First-principles data

| Formula | System | Theory | Remark | Fermi contact hyperfine coupling a_iso of ¹⁷O [MHz] | Anisotropic ¹⁷O hyperfine coupling constant b (A∥ = a + 2b) [MHz] |
|---|---|---|---|---|---|
| monoclinic hafnium oxide | (C_O + Ca_Hf) complex, charge 0, spin 1, on the O site with 3 Hf at a mean 2.08 Å, about C1 symmetry, nucleus: O with 4 Hf at 2.10 to 2.28 Å, 2.57 Å from the atom with the most spin | r2SCAN on HSE06 geometries | in a test radical the isotropic part was over 25% off the all-electron value | -14.6 | -3.29 |